First-principles data

We ran r²SCAN on Ru2Y3Ge7 in Cmmm and found that its small-sphere absorption in water over the 400–700 nm range is 14 μm²/μm³ and its small-sphere absorption in water over the 700–1350 nm range is 5.9 μm²/μm³.
When CuNi4La2B4 in C2/m is calculated with r²SCAN, the small-sphere absorption in water over the 400–700 nm range is 15 μm²/μm³ and the small-sphere absorption in water over the 700–1350 nm range is 4.4 μm²/μm³.